compound; theory; remark; harmonic free energy of adsorption at 10 Pa and 200 °C [eV]; harmonic free energy of adsorption at 10 Pa and 300 °C [eV]; harmonic free energy of adsorption at 10 Pa and 400 °C [eV]
NO adsorbed on the Al/Cu-terminated (001) surface of η2-CuAl, indexed with b < c < a; rev-vdW-DF2; this method missed its lab check on binding energies; -1.40; -1.14; -0.89
AlCl2I on the Al-terminated (10-11) surface of Ni2Al3; RPBE//rev-vdW-DF2; the same calculation in rev-vdW-DF2 missed its lab check on binding energies; -0.57; -0.31; -0.05